Calculations on AlBaCuS$_3$ in No. 63 with r²SCAN (remark: doubtful) yield a m$_h$* (harmonic average over directions) of 1.002 m₀.
Calculations on CCuNO in No. 11 with rev-vdW-DF2 yield a m$_h$* (harmonic average over directions) of 1.679 m₀, an arithmetic mean of the Voigt and Reuss shear moduli of 6.29 GPa, a Hill-averaged Young's modulus of 16.38 GPa and an isotropic Poisson ratio (VRH) of 0.303.
With optB88-vdW, we obtain for r-BN in R3m (at 1.5 GPa) (remark: doubtful) a m$_h$* (harmonic average over directions) of 0.933 m₀.
Calculations on B$_2$BaGa$_2$O$_7$ in No. 155 with r²SCAN (remark: doubtful) yield a m$_h$* (harmonic average over directions) of 8.591 m₀.
With GGA-PBEsol, we obtain for GeO$_4$Ti in No. 5 (in the unit cell of GeSiO$_4$) (remark: doubtful) a m$_h$* (harmonic average over directions) of 4.197 m₀.
With vdW-DF-cx, we obtain for CuMg2GaTe4 in I-42m a m$_h$* (harmonic average over directions) of 0.395 m₀.
With GGA-PBEsol, we obtain for calcium thioaluminate in No. 97 (uniaxially strained by -1.6% along [100]) (remark: doubtful) a m$_h$* (harmonic average over directions) of 1.072 m₀.
With GGA-PBEsol, we obtain for ordered AlAs$_{0.5}$Sb$_{0.5}$ in No. 39 (remark: doubtful) a m$_h$* (harmonic average over directions) of 0.360 m₀.
With HSE06, we obtain for CaH$_6$IrNa in No. 129 (+1.6% biaxial strain in (001), no Poisson relaxation) (remark: doubtful) a m$_h$* (harmonic average over directions) of 3.853 m₀.
Calculations on a two-dimensional structure of BiSbTe$_3$ (+2% uniaxial strain along the shortest lattice vector) with GGA-PBEsol yield a m$_h$* (harmonic average over directions) of 0.428 m₀, a strain energy of 2.025 meV per atom and a uniaxial stress as force per unit width (positive for tension) of 1.076 N/m.
Calculations on Hf$_2$PtS$_2$Se$_4$ in No. 8 with rev-vdW-DF2 yield a m$_h$* (harmonic average over directions) of 0.403 m₀.
Calculations on CsTlPdSe2 in Imm2 with HSE06 (remark: doubtful) yield a m$_h$* (harmonic average over directions) of 0.641 m₀.
With r²SCAN+D3(BJ), we obtain for C$_4$H$_5$IN$_2$O in No. 2 (under 8 GPa pressure) a m$_h$* (harmonic average over directions) of 2.554 m₀.
With SCAN+rVV10, we obtain for TiZr2SSe5 in P3m1 (remark: doubtful: the gap is so narrow that the bands may be inverted) a m$_h$* (harmonic average over directions) of 0.187 m₀.
Calculations on krypton in No. 225 (under 3 GPa pressure) with PBEsol+D3 yield a m$_h$* (harmonic average over directions) of 1.124 m₀.
With r²SCAN, we obtain for AgCdS$_4$Sb in No. 82 a m$_h$* (harmonic average over directions) of 1.025 m₀, an arithmetic mean of the Voigt and Reuss shear moduli of 9.93 GPa, a Hill-averaged Young's modulus of 26.38 GPa, a stiffness matrix element C11 of 33.77 GPa and a stiffness matrix element C12 of 16.23 GPa.
Calculations on Br$_4$HgPbTl$_2$ in No. 12 (-1.5% equibiaxial strain in (100)) with rev-vdW-DF2 yield a m$_h$* (harmonic average over directions) of 0.495 m₀.
With r²SCAN, we obtain for K2PdHg2Cl8 in C2/m a m$_h$* (harmonic average over directions) of 3.986 m₀.
With r²SCAN, we obtain for copper(I) dicyanamide in No. 63 (remark: doubtful) a m$_h$* (harmonic average over directions) of 1.009 m₀.
With HSE06, we obtain for Cs$_3$NbO$_8$ in No. 121 (remark: doubtful: two programs disagree under PBEsol) a m$_h$* (harmonic average over directions) of 4.981 m₀.
Calculations on Br$_3$Se in No. 8 with rev-vdW-DF2 yield a m$_h$* (harmonic average over directions) of 1.989 m₀.
Calculations on C$_6$H$_2$B$_2$Cl$_2$O$_4$ in No. 2 with BEEF-vdW (remark: doubtful) yield a m$_h$* (harmonic average over directions) of 2.181 m₀.
Calculations on Ag$_2$GeO$_4$Pb in No. 23 (under 12 GPa pressure) with r²SCAN yield a m$_h$* (harmonic average over directions) of 0.841 m₀.
With r²SCAN, we obtain for Ni$_3$Se$_4$Tl$_2$ in No. 69 (remark: doubtful: the gap is so narrow that the bands may be inverted) a m$_h$* (harmonic average over directions) of 1.389 m₀.
Calculations on AuScO2 in R-3m (on the lattice of AgScO2) with PBEsol+U yield a m$_h$* (harmonic average over directions) of 0.345 m₀, an arithmetic mean of the Voigt and Reuss shear moduli of 47.62 GPa, a Hill-averaged Young's modulus of 129.0 GPa, a stiffness matrix element C11 of 212.3 GPa and a stiffness matrix element C12 of 77.35 GPa.
Calculations on wurtzite aluminum nitride with WC yield a m$_h$* (harmonic average over directions) of 0.709 m₀.
With AM05, we obtain for AgAsF4 in Pmn21 (on the lattice of AgSbF4) (remark: doubtful) a m$_h$* (harmonic average over directions) of 3.930 m₀.
With LDA, we obtain for strontium hexafluorotitanate in No. 225 (remark: doubtful) a m$_h$* (harmonic average over directions) of 6.189 m₀.
With r²SCAN, we obtain for Mg$_3$Se$_2$Te in No. 71 (+2% biaxial strain in (010), no Poisson relaxation) a m$_h$* (harmonic average over directions) of 0.534 m₀, a strain energy of 7.509 meV per atom and a ⟨σ$_∥$⟩ (tension positive) of 2.569 GPa.
With MS2, we obtain for I$_6$Na$_2$RbTl$_3$ in No. 12 a m$_h$* (harmonic average over directions) of 0.861 m₀.
Calculations on C4H10F4GeS2 in P21/c with LDA (remark: doubtful) yield a m$_h$* (harmonic average over directions) of 7.338 m₀.
Calculations on Bi$_6$O$_8$Se in No. 148 with GGA-PBEsol (remark: doubtful) yield a m$_h$* (harmonic average over directions) of 1.942 m₀.